Calculated properties

crystal, space group, system, method, remark, result
BiCuO2, P21/m, -1.5% biaxial strain in the (001) plane, PBEsol, without LO-TO splitting, top optical phonon 647 cm⁻¹
BiAsO4, I41/amd, -, HSE06, doubtful: two programs disagree under PBEsol, calculated band gap 4.9 eV